Computed values

HSE run on chromium molybdenum phosphide (CrMoP2) (space group P-6m2), P-6m2 site ordering, fraction of unlike pairs = 19% (remark: doubtful: it includes the strain energy of another functional's geometry) finished: ΔE relative to the P-6m2 ordered structure (12% unlike pairs) = -1.739 meV/atom